Relaxed structures from a DFT study of these cases:
- an O vacancy with added S near the interface of amorphous HfO2 on amorphous In2O3
- an O vacancy near the interface of amorphous HfO2 on amorphous In2O3

They can include metastable forms and reference structures, such as a clean host or a free molecule. Learned potentials proposed many of the starting structures, and made any amorphous part.

A periodic cell (Hf40In52O157S, charge +3, net moment 1 μB), relaxed in r2SCAN:
250
Lattice="11 0 0 0 11 0 0 0 26.2338" pbc="T T T"
Hf 7.723 8.115 0.242
O 9.531 7.158 0.294
O 5.807 9.437 0.274
O 10.957 4.53 0.372
Hf 5.648 5.424 0.358
In 1.807 5.622 0.491
O 3.927 6.368 0.491
O 1.013 0.822 0.576
In 9.797 0.209 0.677
O 7.687 0.873 0.749
O 2.66 3.635 1
O 2.725 9.65 1.12
In 4.234 8.244 1.306
In 5.684 0.312 1.404
In 0.679 2.88 1.434
O 3.728 1.235 1.583
O 6.536 7.115 1.61
O 8.649 9.37 1.654
In 10.744 8.294 1.862
O 9.836 1.957 1.957
In 7.86 2.858 2.04
O 1.519 7.16 2.012
O 5.553 4.593 2.152
In 2.065 0.139 2.456
O 6.034 1.997 2.638
In 4.143 3.052 2.656
O 0.868 4.675 2.889
O 0.177 10.128 3.04
O 8.124 4.702 3.163
O 1.248 1.893 3.342
O 4.3 7.444 3.332
O 5.612 10.169 3.267
In 7.529 9.259 3.361
In 6.26 6.094 3.479
In 10.067 5.376 3.584
In 2.348 6.387 3.717
O 10.015 7.486 3.724
In 10.163 1.416 4.025
O 8.152 2.02 4.082
O 3.401 4.508 4.105
O 7.128 7.657 4.527
O 2.634 10.53 4.515
In 6.282 0.961 4.59
O 4.225 2.012 4.617
In 1.504 3.563 4.613
In 4.237 9.043 4.774
O 10.334 3.411 4.936
O 7.933 10.513 4.947
In 0.743 9.529 4.99
In 8.026 3.766 5.249
O 2.247 7.995 5.172
O 6.218 5.161 5.439
O 1.16 5.563 5.512
O 9.127 5.533 5.631
In 8.926 7.552 5.631
In 4.681 3.734 5.749
O 10.627 0.396 5.776
In 3.134 0.876 6.109
O 5.066 10.763 6.135
O 6.559 2.535 6.171
O 1.719 2.608 6.482
O 10.489 8.781 6.518
O 4.627 7.997 6.611
In 10.662 4.698 6.812
In 8.913 10.358 6.765
In 2.388 6.727 6.881
O 3.886 5.217 7.095
In 5.717 6.319 7.238
O 7.816 8.415 7.233
O 4.117 2.36 7.448
In 0.195 1.534 7.563
O 1.85 10.961 7.65
O 9.701 3.057 7.754
In 5.731 9.49 7.757
In 5.963 1.559 7.911
O 7.367 0.016 8.124
O 1.268 5.079 8.222
In 2.71 3.625 8.301
O 9.522 5.878 8.315
O 1.642 7.686 8.547
O 10.05 10.962 8.544
In 0.519 9.413 8.566
O 6.973 5.259 8.676
In 8.095 7.281 9.026
O 5.968 7.805 9.021
O 4.69 0.034 9.081
O 1.384 2.202 9.357
In 8.842 4.044 9.427
In 0.18 6.407 9.477
In 2.687 0.502 9.618
O 6.476 2.439 9.738
O 9.988 8.238 9.727
O 3.934 4.49 9.813
In 8.516 0.265 9.993
In 5.902 4.406 10.257
O 1.408 10.092 10.439
O 9.271 2.158 10.641
O 10.46 4.777 10.644
In 2.822 5.836 10.826
O 6.739 10.244 10.875
In 5.502 0.949 10.951
O 3.739 7.798 10.982
In 5.748 8.375 11.046
In 0.309 2.83 11.111
O 7.743 7.438 11.202
O 3.566 1.439 11.376
O 1.077 6.891 11.444
O 7.65 4.484 11.45
O 1.907 4.132 11.83
In 9.641 8.338 11.777
In 2.083 8.774 11.863
O 9.134 10.395 11.876
O 5.49 5.907 12.036
O 6.746 1.375 12.54
In 8.293 2.779 12.532
O 0.863 1.5 12.8
In 0.188 5.423 12.788
In 7.582 6.091 12.89
S 4.201 6.189 12.914
In 2.83 2.502 13.02
O 10.228 3.63 13.053
O 6.013 8.774 13.141
O 0.245 8.959 13.147
In 7.317 10.45 13.187
O 9.528 6.826 13.286
In 10.462 10.906 13.411
O 3.298 9.221 13.49
O 4.08 4.884 13.841
O 9.214 1.516 14.049
O 7.21 3.553 14.344
O 1.646 3.743 14.399
O 8.934 9.443 14.54
O 3.733 1.207 14.57
Hf 0.1 2.541 14.685
O 6.419 6.172 14.679
O 0.774 6.311 14.677
Hf 4.775 8.292 14.702
In 2.364 10.555 14.769
Hf 10.538 8.002 15.068
O 6.936 0.346 15.164
O 0.536 0.47 15.196
Hf 5.536 4.259 15.23
Hf 2.37 5.34 15.542
O 1.318 8.814 15.57
Hf 8.026 2.14 15.718
O 9.698 3.552 15.73
O 6.455 8.552 15.814
O 3.49 7.063 15.887
O 3.993 9.769 16.008
O 3.685 3.792 16.058
Hf 5.005 0.657 16.212
O 9.138 6.453 16.18
O 6.011 2.54 16.433
Hf 8.141 9.989 16.469
O 9.219 0.751 16.613
Hf 7.198 6.846 16.619
O 0.941 2.391 16.681
O 10.064 9.154 16.826
O 5.848 5.252 16.927
Hf 9.434 4.703 17.334
Hf 2.348 8.468 17.255
O 1.783 5.013 17.354
Hf 0.158 0.726 17.47
O 6.316 10.722 17.501
O 3.695 1.115 17.636
O 8.159 3.147 17.606
Hf 2.645 3.02 17.736
O 7.896 8.332 17.813
O 1.566 10.301 17.816
O 0.785 7.431 18.028
Hf 6.413 3.868 18.271
O 7.767 5.564 18.362
O 4.503 3.372 18.621
O 10.687 4.448 18.784
O 8.582 10.33 18.797
Hf 10.033 8.579 18.854
O 1.55 1.575 19.002
O 3.269 8.98 19.038
O 10.121 1.556 19.056
Hf 6.643 9.644 19.133
O 5.896 7.786 19.299
Hf 2.984 0.058 19.395
Hf 1.275 5.806 19.373
O 3.207 6.25 19.531
O 2.185 3.845 19.631
O 9.073 7.244 19.949
O 4.996 10.597 19.969
Hf 0.274 2.9 20.159
O 6.171 4.459 20.218
O 10.591 9.915 20.232
Hf 7.185 6.417 20.309
Hf 8.976 0.578 20.432
O 0.511 7.428 20.54
Hf 4.067 7.678 20.465
O 7.221 1.802 20.555
Hf 4.135 3.594 20.585
O 3.728 1.629 20.782
O 7.261 10.223 21.042
O 0.345 4.886 21.165
O 2.003 10.678 21.201
O 8.499 5.096 21.295
O 9.608 2.457 21.367
O 5.496 6.715 21.5
Hf 5.676 0.727 21.574
Hf 0.89 9.057 21.732
Hf 7.493 3.469 21.872
Hf 9.951 6.494 21.852
O 1.143 2.426 21.972
O 3.239 4.694 21.983
O 7.825 7.541 22.043
O 2.804 8.043 21.992
O 5.41 2.793 22.197
O 9.357 0.09 22.373
O 10.041 8.492 22.624
O 4.281 10.898 22.743
Hf 2.502 1.024 22.825
Hf 8.084 9.53 22.898
Hf 1.362 4.403 23.009
O 0.733 6.451 23.125
O 6.467 4.795 23.168
Hf 10.248 1.739 23.321
Hf 6.451 6.819 23.414
O 6.813 0.324 23.496
O 8.247 2.808 23.577
Hf 4.464 4.37 23.643
O 6.168 8.847 23.618
O 0.831 0.559 23.817
O 3.006 2.793 23.804
O 1.183 9.013 23.811
O 9.312 6.235 23.906
O 4.544 6.42 23.934
O 10.8 3.613 23.98
Hf 2.624 7.287 23.983
O 2.508 5.194 24.512
Hf 5.022 10.274 24.555
Hf 10.479 7.851 24.695
O 8.582 8.968 24.793
O 3.135 0.404 24.863
O 3.527 8.878 24.941
O 9.352 1.089 25.043
Hf 7.416 1.742 25.119
In 9.388 4.659 25.279
O 6.913 6.535 25.401
O 4.986 3.842 25.525
O 5.473 1.091 25.579
O 1.274 7.321 25.579
Hf 1.76 10.084 25.554
In 3.518 2.216 25.877
O 7.78 3.613 26.211
O 10.865 9.478 26.221

A periodic cell (Hf40In52O157S), relaxed in r2SCAN:
250
Lattice="11 0 0 0 11 0 0 0 26.2338" pbc="T T T"
O 10.887 9.5 0.015
Hf 7.722 8.152 0.212
Hf 5.566 5.504 0.321
O 9.531 7.155 0.265
O 5.848 9.482 0.253
O 10.99 4.591 0.418
O 3.883 6.473 0.539
In 9.841 0.24 0.632
O 1.075 0.843 0.567
In 1.806 5.713 0.591
O 7.739 0.877 0.747
O 2.726 3.689 0.991
O 2.801 9.687 1.117
In 5.736 0.355 1.386
In 0.77 2.92 1.409
In 4.331 8.31 1.425
O 3.79 1.282 1.591
O 6.494 7.213 1.642
O 8.674 9.346 1.664
O 9.913 1.996 1.881
In 10.729 8.338 1.899
In 7.937 2.879 2.033
O 5.586 4.622 2.094
O 1.515 7.267 2.089
In 2.132 0.162 2.447
O 6.108 2.033 2.631
In 4.195 3.083 2.686
O 1.032 4.766 2.883
O 8.27 4.747 2.987
O 0.202 10.202 3.062
O 5.625 10.168 3.211
O 1.381 1.962 3.286
In 7.486 9.179 3.325
In 6.514 5.944 3.438
O 4.263 7.504 3.397
In 10.164 5.339 3.591
O 10.039 7.46 3.732
In 2.372 6.448 3.788
In 10.293 1.427 3.903
O 8.257 2.012 4.076
O 3.511 4.516 4.165
O 7.168 7.577 4.495
O 2.688 10.563 4.489
In 6.35 0.954 4.552
O 4.353 1.999 4.631
O 10.444 3.422 4.742
In 1.585 3.613 4.652
In 4.243 9.048 4.847
O 7.914 10.448 4.908
In 0.804 9.593 5.028
O 2.249 8.053 5.277
O 6.437 5.004 5.394
In 8.313 3.58 5.508
O 9.243 5.487 5.647
O 1.283 5.592 5.554
In 8.976 7.517 5.636
O 10.723 0.475 5.683
In 4.82 3.713 5.792
In 3.217 0.867 6.116
O 5.113 10.68 6.141
O 6.704 2.382 6.206
O 1.848 2.578 6.45
O 10.38 8.895 6.453
O 4.627 7.911 6.633
In 8.997 10.539 6.644
In 10.766 4.943 6.998
In 2.632 6.736 6.985
In 6.037 6.337 7.123
O 4.183 5.196 7.198
O 7.604 7.902 7.158
O 4.234 2.318 7.431
O 9.649 3.096 7.396
In 0.33 1.58 7.515
O 1.896 10.895 7.58
In 6.02 1.353 7.861
In 5.744 9.325 7.859
O 1.567 5.043 8.129
O 7.421 10.757 8.054
O 10.069 6.465 8.274
O 10.126 0.1 8.379
In 2.926 3.574 8.438
O 7.315 5.127 8.541
O 1.679 7.697 8.55
In 0.391 9.289 8.562
O 4.722 10.944 8.993
In 8.267 7.177 9.072
O 5.995 7.636 9.079
O 1.504 2.148 9.34
In 8.722 3.467 9.314
In 2.678 0.338 9.582
O 6.669 2.356 9.584
In 0.66 6.087 9.692
O 9.596 8.845 9.68
O 10.452 4.355 9.945
In 8.65 10.798 9.982
O 4.08 4.113 10.051
In 6.083 4.437 10.116
O 1.341 10.004 10.424
O 9.36 1.803 10.624
O 6.718 10.006 10.797
In 5.602 0.797 10.858
O 3.597 7.569 11.032
In 0.366 2.883 11.076
In 5.707 8.044 11.136
O 7.947 7.337 11.181
O 3.624 1.111 11.318
O 7.853 4.259 11.29
O 1.656 4.692 11.466
O 0.545 7.151 11.466
In 3.618 5.471 11.577
O 5.747 5.911 11.568
In 9.747 8.267 11.798
In 2.055 8.66 11.859
O 9.084 10.29 12.034
In 8.313 2.598 12.431
O 6.775 1.188 12.474
In 7.675 5.88 12.698
O 1.002 1.614 12.765
O 10.258 3.693 12.866
In 3.091 2.228 13.013
In 0.294 5.517 12.98
O 4.562 3.602 13.112
O 5.834 8.771 13.172
In 7.26 10.287 13.216
O 0.248 9.057 13.29
In 10.51 10.998 13.334
O 9.536 6.802 13.382
O 3.17 9.326 13.497
S 3.904 6.224 13.861
O 9.293 1.576 14.021
O 7.235 3.433 14.182
O 1.565 4.013 14.268
Hf 0.135 2.683 14.61
O 6.804 5.954 14.572
O 8.776 9.362 14.64
O 3.65 1.09 14.671
Hf 5.433 4.242 14.797
Hf 4.559 8.421 14.765
O 0.699 6.425 14.86
In 2.224 10.525 14.871
Hf 10.451 8.059 15.122
O 6.896 0.384 15.159
O 0.476 0.582 15.166
Hf 7.973 2.209 15.638
Hf 2.342 5.512 15.645
O 9.699 3.647 15.676
O 1.227 8.865 15.711
O 6.291 8.509 15.802
O 3.564 3.88 15.979
O 3.873 9.854 16.129
Hf 4.948 0.721 16.236
O 5.913 2.633 16.289
O 9.213 6.555 16.279
O 3.363 7.238 16.343
Hf 7.152 6.835 16.42
Hf 8.069 10.061 16.474
O 9.145 0.821 16.609
O 0.911 2.478 16.625
O 5.71 5.37 16.695
O 10.032 9.333 16.879
Hf 9.403 4.767 17.306
Hf 0.093 0.803 17.416
Hf 2.249 8.531 17.408
O 8.047 3.259 17.489
O 1.714 5.074 17.474
O 6.251 10.745 17.492
O 3.675 1.216 17.683
Hf 2.583 3.127 17.697
O 7.819 8.376 17.783
O 1.529 10.447 17.863
Hf 6.252 4.029 18.019
O 0.66 7.502 18.167
O 7.65 5.645 18.252
O 4.409 3.494 18.583
O 10.593 4.472 18.83
Hf 9.893 8.629 18.804
O 8.492 10.384 18.82
O 10.073 1.579 19.05
O 1.488 1.681 18.981
Hf 6.575 9.685 19.127
O 3.152 9.051 19.221
Hf 2.922 0.159 19.394
Hf 1.208 5.837 19.433
O 5.833 7.852 19.391
O 3.155 6.273 19.615
O 2.132 3.893 19.687
O 9.084 7.183 19.91
O 4.96 10.717 19.924
O 6.154 4.485 20.104
Hf 0.233 2.939 20.155
Hf 7.156 6.416 20.221
O 10.513 9.892 20.242
Hf 8.943 0.601 20.432
Hf 4.036 7.685 20.534
O 7.208 1.8 20.595
Hf 4.099 3.684 20.552
O 0.535 7.409 20.702
O 3.676 1.712 20.794
O 7.196 10.244 21.059
O 0.287 4.91 21.224
O 1.935 10.76 21.225
O 8.434 5.142 21.308
O 9.58 2.491 21.355
Hf 5.629 0.778 21.541
O 5.494 6.659 21.531
Hf 0.854 9.104 21.741
Hf 7.459 3.49 21.835
Hf 9.908 6.532 21.858
O 1.087 2.466 22.017
O 3.203 4.733 22.011
O 7.814 7.606 21.99
O 2.802 8.067 22.073
O 5.381 2.855 22.161
O 9.344 0.118 22.372
O 10.025 8.527 22.651
O 4.266 10.925 22.734
Hf 2.479 1.064 22.835
Hf 8.057 9.56 22.887
Hf 1.326 4.441 23.054
O 6.476 4.776 23.215
Hf 10.241 1.783 23.293
O 0.64 6.448 23.257
Hf 6.523 6.795 23.388
O 6.795 0.315 23.513
O 8.218 2.763 23.513
Hf 4.456 4.401 23.633
O 6.177 8.825 23.648
O 0.824 0.59 23.836
O 2.998 2.825 23.828
O 1.17 9.034 23.829
O 9.189 6.287 23.898
O 10.756 3.65 24.029
O 4.595 6.43 24.008
Hf 2.646 7.31 24.029
O 2.514 5.231 24.532
Hf 5.046 10.302 24.537
Hf 10.488 7.872 24.693
O 8.596 9.02 24.803
O 3.154 0.429 24.87
O 3.544 8.914 24.923
O 9.369 1.106 25.02
Hf 7.447 1.768 25.105
In 9.403 4.763 25.338
O 6.914 6.553 25.433
O 4.99 3.882 25.524
O 5.498 1.132 25.578
O 1.297 7.388 25.625
Hf 1.796 10.089 25.562
In 3.551 2.243 25.88
O 7.854 3.59 26.178

A periodic cell (Hf40In52O157S, charge +1, net moment 1 μB), relaxed in r2SCAN:
250
Lattice="11 0 0 0 11 0 0 0 26.2338" pbc="T T T"
Hf 7.731 8.144 0.2
Hf 5.575 5.5 0.292
O 9.536 7.176 0.278
O 5.841 9.489 0.257
O 10.957 4.587 0.396
In 1.798 5.683 0.535
O 3.88 6.453 0.523
O 1.05 0.851 0.57
In 9.829 0.238 0.659
O 7.717 0.894 0.758
O 2.694 3.682 0.985
O 2.773 9.686 1.12
In 5.707 0.366 1.384
In 0.73 2.918 1.398
In 4.306 8.306 1.365
O 3.76 1.286 1.585
O 6.477 7.203 1.594
O 8.665 9.381 1.634
O 9.881 2.008 1.912
In 10.737 8.338 1.862
In 7.896 2.883 2.021
O 1.505 7.225 2.045
O 5.579 4.624 2.073
In 2.099 0.17 2.445
O 6.076 2.036 2.643
In 4.182 3.093 2.66
O 0.951 4.73 2.873
O 0.186 10.188 3.039
O 8.176 4.713 3.133
O 5.588 10.196 3.218
O 1.322 1.959 3.3
In 7.479 9.264 3.288
In 6.33 6.048 3.428
O 4.292 7.482 3.368
In 10.117 5.38 3.557
In 2.367 6.446 3.735
O 10.005 7.484 3.687
In 10.251 1.486 3.955
O 8.218 2.024 4.077
O 3.484 4.542 4.112
O 7.11 7.657 4.437
O 2.651 10.59 4.501
In 6.306 0.98 4.581
O 4.303 2.036 4.627
In 1.577 3.613 4.615
In 4.226 9.074 4.804
O 10.405 3.475 4.865
O 7.886 10.477 4.917
In 0.759 9.6 5.003
O 2.228 8.069 5.194
In 8.138 3.745 5.303
O 6.33 5.109 5.384
O 1.281 5.614 5.498
O 9.188 5.565 5.627
In 8.893 7.585 5.561
O 10.695 0.495 5.711
In 4.767 3.746 5.783
In 3.19 0.896 6.126
O 5.076 10.713 6.119
O 6.666 2.474 6.201
O 1.823 2.626 6.449
O 10.332 8.9 6.435
O 4.567 7.962 6.625
In 8.962 10.56 6.659
In 10.754 4.875 6.825
In 2.584 6.771 6.904
O 4.091 5.241 7.143
O 7.565 7.952 7.127
In 5.952 6.387 7.172
O 4.208 2.354 7.433
In 0.291 1.638 7.547
O 9.774 3.171 7.634
O 1.871 10.966 7.622
In 5.672 9.431 7.831
In 6.035 1.489 7.931
O 1.46 5.081 8.111
O 7.389 10.837 8.067
O 10.085 0.132 8.405
In 2.863 3.632 8.383
O 9.78 6.042 8.413
O 1.53 7.742 8.398
O 7.189 5.197 8.597
In 0.431 9.453 8.551
O 4.697 0.008 9.021
In 8.177 7.287 9.048
O 5.953 7.756 9.055
O 1.473 2.208 9.349
In 8.984 4.003 9.416
In 0.53 6.261 9.544
In 2.696 0.447 9.632
O 9.672 8.782 9.638
O 6.519 2.352 9.736
O 4.048 4.293 9.914
In 8.631 10.926 9.995
In 6.067 4.389 10.186
O 1.383 10.049 10.416
O 10.636 4.628 10.539
O 9.383 1.972 10.603
O 6.704 10.081 10.839
In 5.541 0.854 10.948
O 3.584 7.651 10.958
In 5.7 8.109 11.115
In 0.394 2.759 11.155
O 7.918 7.414 11.164
O 7.877 4.346 11.331
O 3.579 1.28 11.384
In 3.524 5.595 11.409
O 0.696 7.071 11.449
O 5.696 5.966 11.56
In 9.79 8.256 11.743
O 1.951 4.231 11.858
In 2.051 8.704 11.862
O 9.125 10.299 11.97
O 6.811 1.228 12.509
In 8.349 2.636 12.451
In 7.611 5.987 12.703
O 0.954 1.491 12.845
In 0.246 5.416 12.822
In 2.98 2.527 13.038
O 10.273 3.605 13.007
O 4.669 3.776 13.157
O 5.899 8.726 13.168
O 0.267 9.005 13.23
In 7.289 10.302 13.178
O 9.541 6.791 13.311
In 10.449 10.91 13.44
O 3.226 9.256 13.487
S 3.911 6.087 13.797
O 9.259 1.514 14.06
O 7.276 3.415 14.252
O 1.631 3.833 14.411
O 3.681 1.167 14.617
O 6.768 5.967 14.599
O 8.858 9.385 14.588
Hf 0.133 2.578 14.671
O 0.733 6.341 14.726
Hf 4.633 8.365 14.755
In 2.289 10.562 14.781
Hf 5.536 4.226 14.93
Hf 10.501 7.987 15.076
O 6.909 0.333 15.158
O 0.493 0.497 15.236
Hf 2.321 5.411 15.623
O 1.264 8.838 15.638
Hf 8.004 2.147 15.683
O 9.713 3.559 15.74
O 6.359 8.483 15.797
O 3.641 3.868 16.027
O 3.926 9.831 16.046
Hf 4.969 0.7 16.194
O 9.232 6.486 16.249
O 3.389 7.19 16.188
O 5.959 2.59 16.337
Hf 7.202 6.806 16.478
Hf 8.097 10.004 16.463
O 9.173 0.752 16.633
O 0.932 2.413 16.687
O 5.773 5.333 16.766
O 10.044 9.225 16.853
Hf 9.427 4.711 17.334
Hf 2.274 8.498 17.336
Hf 0.124 0.744 17.452
O 1.721 5.027 17.451
O 6.272 10.712 17.483
O 8.082 3.197 17.557
O 3.684 1.157 17.656
Hf 2.625 3.065 17.709
O 7.847 8.333 17.792
O 1.551 10.371 17.861
Hf 6.307 3.973 18.094
O 0.718 7.457 18.119
O 7.704 5.605 18.29
O 4.458 3.41 18.607
O 10.628 4.444 18.843
Hf 9.945 8.591 18.809
O 8.53 10.337 18.819
O 1.521 1.612 19.016
O 10.092 1.558 19.061
O 3.209 8.997 19.147
Hf 6.601 9.66 19.119
Hf 2.955 0.102 19.388
Hf 1.245 5.803 19.416
O 5.862 7.82 19.376
O 3.193 6.225 19.592
O 2.162 3.851 19.67
O 9.102 7.176 19.921
O 4.981 10.674 19.933
O 6.171 4.467 20.139
Hf 0.26 2.901 20.159
Hf 7.178 6.405 20.243
O 10.555 9.881 20.229
Hf 8.959 0.578 20.431
Hf 4.054 7.657 20.505
O 7.224 1.786 20.591
Hf 4.12 3.643 20.563
O 0.548 7.393 20.651
O 3.703 1.672 20.801
O 7.219 10.229 21.053
O 0.324 4.885 21.216
O 1.976 10.71 21.221
O 8.465 5.117 21.31
O 9.598 2.467 21.366
Hf 5.649 0.753 21.544
O 5.502 6.653 21.528
Hf 0.876 9.072 21.727
Hf 7.484 3.471 21.843
Hf 9.939 6.504 21.849
O 1.11 2.433 22.011
O 3.223 4.714 22.006
O 7.824 7.582 21.994
O 2.819 8.038 22.049
O 5.401 2.828 22.175
O 9.36 0.094 22.371
O 10.041 8.502 22.634
O 4.283 10.903 22.737
Hf 2.498 1.035 22.826
Hf 8.073 9.54 22.88
Hf 1.35 4.416 23.042
O 6.489 4.767 23.208
O 0.676 6.438 23.223
Hf 10.256 1.752 23.302
Hf 6.517 6.79 23.385
O 6.812 0.308 23.514
O 8.244 2.777 23.539
Hf 4.474 4.378 23.628
O 6.186 8.818 23.649
O 0.839 0.565 23.838
O 3.006 2.808 23.815
O 1.187 9.019 23.812
O 9.231 6.266 23.895
O 10.786 3.619 24.019
O 4.602 6.409 24.014
Hf 2.653 7.295 24.013
O 2.518 5.215 24.53
Hf 5.05 10.291 24.541
Hf 10.494 7.858 24.682
O 8.606 9.001 24.788
O 3.158 0.416 24.867
O 3.547 8.897 24.933
O 9.369 1.089 25.032
Hf 7.444 1.748 25.102
In 9.391 4.704 25.285
O 6.94 6.538 25.412
O 4.984 3.864 25.523
Hf 1.786 10.085 25.544
O 5.492 1.126 25.572
O 1.296 7.377 25.605
In 3.532 2.238 25.87
O 7.833 3.592 26.184
O 10.886 9.505 26.228

A periodic cell (Hf40In52O157S, charge +2), relaxed in r2SCAN:
250
Lattice="11 0 0 0 11 0 0 0 26.2338" pbc="T T T"
O 10.891 9.505 0.017
Hf 7.724 8.17 0.216
Hf 5.582 5.494 0.333
O 9.531 7.168 0.274
O 5.853 9.487 0.255
O 10.997 4.599 0.415
O 3.903 6.475 0.55
In 9.843 0.249 0.632
O 1.076 0.836 0.58
In 1.817 5.72 0.569
O 7.733 0.9 0.75
O 2.723 3.696 0.998
O 2.814 9.669 1.134
In 5.73 0.352 1.39
In 0.768 2.924 1.412
In 4.357 8.306 1.452
O 3.78 1.278 1.592
O 6.512 7.227 1.671
O 8.67 9.364 1.668
O 9.916 2.006 1.886
In 10.715 8.332 1.901
In 7.924 2.853 2.03
O 5.574 4.618 2.108
O 1.499 7.246 2.096
In 2.133 0.149 2.46
O 6.088 2.025 2.652
In 4.183 3.071 2.69
O 0.987 4.749 2.908
O 8.198 4.669 3.145
O 0.197 10.19 3.067
O 5.613 10.135 3.208
O 1.371 1.948 3.299
In 7.487 9.139 3.324
O 4.284 7.452 3.431
In 6.403 5.973 3.476
In 10.128 5.359 3.598
In 2.361 6.418 3.784
O 9.986 7.475 3.75
In 10.297 1.416 3.907
O 8.254 1.928 4.059
O 3.489 4.492 4.169
In 6.327 0.909 4.543
O 7.118 7.578 4.544
O 2.673 10.518 4.506
O 4.317 1.962 4.644
In 1.564 3.591 4.653
O 10.416 3.417 4.793
In 4.237 9.012 4.883
O 7.873 10.392 4.933
In 0.771 9.539 5.015
In 8.216 3.61 5.347
O 2.233 8.018 5.283
O 6.349 5.006 5.422
O 9.179 5.483 5.644
O 1.267 5.57 5.568
O 10.726 0.449 5.69
In 8.905 7.507 5.696
In 4.774 3.665 5.805
In 3.187 0.833 6.12
O 6.678 2.376 6.181
O 5.097 10.664 6.179
O 1.846 2.567 6.465
O 10.34 8.872 6.474
In 8.993 10.555 6.627
O 4.579 7.884 6.702
In 10.718 4.877 6.924
In 2.566 6.707 6.996
O 4.098 5.143 7.217
In 5.954 6.275 7.159
O 7.502 7.826 7.241
O 9.683 3.042 7.441
In 0.316 1.556 7.518
O 4.214 2.287 7.492
O 1.865 10.889 7.607
In 5.987 1.253 7.789
In 5.747 9.237 7.935
O 7.413 10.706 8.038
O 1.455 4.989 8.165
O 9.955 6.378 8.232
O 10.111 0.061 8.406
In 2.869 3.568 8.416
O 7.242 5.039 8.597
O 1.612 7.655 8.571
In 0.36 9.273 8.571
O 4.68 10.861 8.998
In 8.199 7.086 9.13
O 5.911 7.499 9.199
In 8.7 3.444 9.258
O 1.458 2.158 9.368
O 6.651 2.25 9.545
In 2.647 0.339 9.583
In 0.52 6.081 9.659
O 9.549 8.758 9.711
O 4.029 4.251 10.05
In 8.631 10.762 9.959
In 6.001 4.212 10.066
O 10.261 4.435 10.143
O 1.344 9.973 10.43
O 9.308 1.82 10.622
O 6.73 9.932 10.669
In 5.588 0.679 10.82
In 0.287 2.874 11.076
O 3.594 7.441 11.197
In 5.714 8.078 11.21
O 3.637 1.165 11.274
O 7.828 7.222 11.267
O 7.563 4.276 11.401
O 1.564 4.632 11.485
O 0.501 7.122 11.457
In 3.453 5.374 11.678
In 9.695 8.254 11.81
In 2.009 8.629 11.877
O 9.071 10.289 12.023
O 6.74 1.148 12.425
In 8.264 2.569 12.415
O 5.53 6.101 12.479
O 0.987 1.645 12.765
In 7.798 5.8 12.849
O 10.156 3.72 12.899
In 3.099 2.209 12.998
In 0.236 5.516 12.971
O 4.406 3.769 13.093
O 5.835 8.952 13.152
O 0.248 9.054 13.269
In 7.336 10.361 13.308
In 10.515 10.986 13.339
O 9.55 6.846 13.427
O 3.159 9.352 13.477
S 4.516 6.349 13.809
O 9.287 1.561 14.011
O 7.159 3.294 14.159
O 1.544 4.042 14.248
Hf 0.124 2.688 14.608
O 3.727 1.094 14.651
O 8.855 9.416 14.666
O 7.059 5.771 14.753
O 0.815 6.503 14.752
Hf 4.623 8.605 14.771
Hf 5.483 4.186 14.876
In 2.244 10.574 14.858
O 6.925 0.399 15.195
O 0.492 0.6 15.159
Hf 10.494 8.086 15.154
Hf 2.382 5.491 15.585
Hf 8.013 2.216 15.675
O 9.684 3.662 15.658
O 1.26 8.917 15.704
O 6.366 8.513 15.764
O 3.607 3.883 15.91
O 3.406 7.256 16.013
O 3.871 9.899 16.188
Hf 4.983 0.755 16.284
O 5.946 2.64 16.347
O 9.291 6.604 16.322
Hf 7.188 6.848 16.493
Hf 8.118 10.079 16.522
O 9.183 0.846 16.623
O 0.922 2.493 16.61
O 5.704 5.376 16.728
O 10.086 9.384 16.916
Hf 9.422 4.788 17.301
Hf 0.123 0.801 17.434
O 1.752 5.116 17.369
Hf 2.321 8.556 17.358
O 8.072 3.278 17.51
O 6.268 10.747 17.505
O 3.684 1.255 17.683
Hf 2.592 3.128 17.702
O 7.863 8.398 17.79
O 1.566 10.429 17.866
Hf 6.283 4.052 18.066
O 0.731 7.53 18.116
O 7.681 5.665 18.268
O 4.418 3.531 18.566
O 10.643 4.507 18.788
Hf 9.964 8.645 18.84
O 8.515 10.407 18.822
O 10.101 1.601 19.048
O 1.514 1.695 18.963
O 3.217 9.065 19.16
Hf 6.602 9.694 19.153
Hf 2.95 0.163 19.409
Hf 1.223 5.881 19.409
O 5.856 7.857 19.359
O 3.165 6.322 19.547
O 2.143 3.933 19.634
O 9.078 7.232 19.924
O 4.981 10.721 19.94
O 6.157 4.51 20.122
Hf 0.25 2.968 20.152
Hf 7.167 6.445 20.257
O 10.541 9.941 20.251
Hf 8.959 0.631 20.437
Hf 4.117 3.691 20.548
Hf 4.048 7.709 20.514
O 7.22 1.825 20.594
O 0.517 7.461 20.639
O 3.695 1.727 20.776
O 7.219 10.261 21.065
O 0.31 4.945 21.191
O 1.963 10.767 21.212
O 8.46 5.154 21.297
O 9.597 2.517 21.353
O 5.495 6.707 21.523
Hf 5.651 0.796 21.56
Hf 7.473 3.513 21.844
Hf 0.868 9.127 21.751
Hf 9.917 6.553 21.86
O 1.115 2.496 21.989
O 3.217 4.751 21.984
O 7.821 7.609 22.01
O 2.796 8.087 22.04
O 5.391 2.871 22.163
O 9.345 0.145 22.376
O 10.031 8.549 22.648
O 4.27 10.952 22.739
Hf 2.486 1.085 22.838
Hf 8.071 9.582 22.897
Hf 1.338 4.464 23.035
O 6.477 4.812 23.196
O 0.67 6.483 23.213
Hf 10.245 1.805 23.299
Hf 6.505 6.829 23.406
O 6.801 0.348 23.51
O 8.226 2.803 23.529
Hf 4.46 4.419 23.627
O 6.184 8.859 23.644
O 0.822 0.615 23.813
O 3.006 2.844 23.82
O 1.179 9.058 23.83
O 9.227 6.302 23.905
O 10.773 3.676 24.01
O 4.583 6.454 23.986
Hf 2.645 7.331 24.012
O 2.517 5.249 24.518
Hf 5.042 10.319 24.543
Hf 10.492 7.893 24.698
O 8.603 9.036 24.809
O 3.144 0.442 24.876
O 3.549 8.928 24.915
O 9.368 1.132 25.026
Hf 7.443 1.789 25.108
In 9.412 4.767 25.335
O 6.907 6.573 25.44
O 4.994 3.895 25.515
O 5.496 1.144 25.584
O 1.304 7.4 25.615
Hf 1.809 10.086 25.586
In 3.551 2.254 25.881
O 7.845 3.621 26.198
